Simulation summary

lanthanum tantalate (LaTaO4) (Cmc2_1, #36), strained +3.6% in shear between [100] and [010]; DFT-PBE (remark: doubtful); mean electron mass 1.18 electron masses
Mo2S3Se (P3m1, #156), -1.5% biaxial strain parallel to (0001); GFN1-xTB (tight binding) (remark: doubtful: it relaxed to a cell whose proportions differ from the given one's by over 8%); mean electron mass 0.85 electron masses